Simulation summary

Nb2Mo5 (space group Fmmm) by GGA-PBEsol => cell length a 3.163 Å, length of lattice vector b 4.500 Å, cell length c 31.24 Å, crystal density 9.942 g/cm³, average distance from each atom to its closest neighbor 2.702 Å, shortest center-to-vertex distance in the Mo coordination polyhedron 2.677 Å
Pb3Ti2SnO9 (space group Pm), +1.6% uniaxial strain along [010] by GGA-PBE => cell length a 6.191 Å, length of lattice vector b 3.925 Å, cell length c 9.087 Å, crystal density 7.421 g/cm³, average distance from each atom to its closest neighbor 2.026 Å, shortest center-to-vertex distance in the Pb coordination polyhedron 2.453 Å
ScAl2BN4 (space group Cm), at 6 GPa by r²SCAN => cell length a 10.67 Å, length of lattice vector b 2.887 Å, cell length c 4.641 Å, crystal density 3.860 g/cm³, average distance from each atom to its closest neighbor 1.755 Å, avg. NN distance at the Sc site (3 neighbors) 2.146 Å
orthorhombic CoTeO3 (space group Pnma) by PBE+U => cell length a 6.057 Å, length of lattice vector b 7.570 Å, cell length c 5.389 Å
rhombohedral NiSnSb2 (space group R3m) by DFT-LDA => cell length a 4.175 Å, cell length c 21.43 Å, crystal density 6.483 g/cm³, average distance from each atom to its closest neighbor 2.520 Å
monoclinic Ni3Cu3Sn2 (space group Pm), -3% equibiaxial strain in (001) by GGA-PBE => cell length a 4.537 Å, length of lattice vector b 4.187 Å, cell length c 5.644 Å, crystal density 9.357 g/cm³, average distance from each atom to its closest neighbor 2.582 Å, shortest center-to-vertex distance in the Sn coordination polyhedron 2.619 Å
HfSnS3Se (space group Cm), -1% biaxial strain in the (001) plane by PBE+D3(BJ) => cell length a 13.08 Å, length of lattice vector b 3.628 Å, cell length c 6.460 Å, crystal density 5.750 g/cm³, average distance from each atom to its closest neighbor 2.564 Å, shortest center-to-vertex distance in the S coordination polyhedron 2.525 Å
BaScMnO4 (space group Pnma) by PBE+U => cell length a 6.528 Å, length of lattice vector b 6.139 Å, cell length c 12.37 Å
tetragonal ScNbSn4 (space group I422), +1.5% equibiaxial strain in (110) by GGA-PBEsol => cell length a 7.031 Å, cell length c 5.675 Å, crystal density 7.255 g/cm³, average distance from each atom to its closest neighbor 2.933 Å, shortest center-to-vertex distance in the Sn coordination polyhedron 2.963 Å, longest Sn bond length in the first coordination shell 3.756 Å
InAlSb2 (space group R3m), -2% uniaxial strain along [0001] by GGA-PBE => cell length a 4.566 Å, cell length c 21.83 Å, crystal density 4.870 g/cm³, average distance from each atom to its closest neighbor 2.725 Å, shortest center-to-vertex distance in the In coordination polyhedron 2.817 Å, longest In bond length in the first coordination shell 2.840 Å
monoclinic FeCd13 (space group C2/m), uniaxially strained by +3% along [010] by GGA-PBEsol => cell length a 11.68 Å, length of lattice vector b 8.666 Å, cell length c 5.656 Å, crystal density 8.963 g/cm³, average distance from each atom to its closest neighbor 2.854 Å, shortest center-to-vertex distance in the Cd coordination polyhedron 2.828 Å
trigonal Ti2W2AlC3 (space group P3m1), uniaxially strained by -2% along [0001] by r²SCAN => cell length a 3.062 Å, cell length c 23.24 Å, crystal density 9.267 g/cm³, average distance from each atom to its closest neighbor 2.203 Å, shortest center-to-vertex distance in the C coordination polyhedron 2.072 Å, longest C bond length in the first coordination shell 2.216 Å